Q: What does LAK on r²SCAN geometries give for an O atom (of a hydroxyl; neighbours Zn at 2.06 Å (which has 4 O), In at 2.11 Å (5 O), Zn at 2.26 Å (5 O); H at 0.978 Å; 0.98 Å from the defect) at interstitial H (charge +1; as a hydroxyl; nearest metals Zn at 2.2 Å, Ga at 2.4 Å, Zn at 2.6 Å, Zn at 2.7 Å and In at 2.7 Å) in a-InGaZnO4 obtained at a quenching rate of 270 K ps⁻¹ (remark: such values missed their lab check; a learned potential made the glass; the sign means little, as η is near 1)?
A: The quadrupole coupling C_Q of ¹⁷O is -5.62 MHz and the field-gradient asymmetry η is 0.80.